Simulation summary

| crystal | symmetry | system | method | result |
|---|---|---|---|---|
| Sc2TiN3 | C2/m | (131) surface | r2SCAN meta-GGA | surface energy 1.39 J/m2 |
| monoclinic ZrV<sub>2</sub>O<sub>6</sub> | Cm | - | r²SCAN+U | shear modulus 75.4 GPa; Young's modulus 196 GPa |